Simulation summary

KNa3Ba2Sn2O8 [P1]
functional: HSE06@PBE
computed band gap Eg: 3.15 eV

rhombohedral bismuth triiodide, two-dimensional structure, 1 ML
functional: PBEsol+D3
remark: doubtful: it includes the strain energy of another functional's geometry
ΔHf: -0.73 eV per atom

Al2InAs3 (100) [I-4m2], 4.1 Å thick layer
functional: DFT-PBEsol
surface energy σ: 0.60 J m-2

GaIn5Se6 [Cm], two-dimensional structure, 2 ML
functional: DFT (LDA)
remark: doubtful
EA: 4.61 eV

CuGaS2 [P3m1], (11-20) surface, 5.6 Å film
functional: DFT-PBEsol
computed smallest direct gap: 0.885 eV
expt.: bulk CuGaS2 (I-42d): band gap = 2.4 eV

ordered W0.5Mo0.5N [Pmm2], sulfur at the nitrogen position (S_N) (next to 4 Mo and 2 W), 25% S substitution
functional: DFT (r2SCAN)
electronic DOS in a window of about ±0.4 eV centered on the Fermi energy: 0.527 states/eV per atom

AlGaInAs3 [P3m1], neutral gallium-on-aluminum antisite defect (Ga_Al), supercell of 24 atoms
functional: DFT-PBEsol
average nearest-neighbor outward relaxation at the defect site: 0.007 Å
largest atomic shift in the host crystal: 0.013 Å

alpha-quartz silica
functional: DFT-PBEsol
unit-cell parameter a: 4.958 Å
c-axis lattice parameter: 5.453 Å
density: 2.578 g/cm³
average nearest-neighbor distance ⟨dNN⟩: 1.621 Å
mean bond length at the Si site for 4-fold coordination: 1.623 Å
expt.: a = 4.913, c = 5.405 Å (quartz, 298 K), density = 2.65 g/cm³ (β-quartz (low-temperature, trigonal), 298 K)

PtSnSSe3 [P3m1], bismuth at the sulfur position (Bi_S), substituted fraction x = 1/4
functional: r²SCAN+D3(BJ)
substitution energy: 1.86 eV

Si2GeC [P3m1]
functional: DFT-PBEsol
volume per atom: 15.1 Å³ per atom

YScO3 (yttrium scandate) [P-1], neutral missing yttrium atom (V_Y), 30-atom host supercell, chemical potentials taken from the elemental phases
functional: DFT (r2SCAN)
formation enthalpy: 12.97 eV

rock-salt HfN [Fm-3m], (001) surface, 4.5 Å film
functional: PBE+rVV10L
remark: doubtful: it includes the strain energy of another functional's geometry
surface energy σ: 1.84 J m-2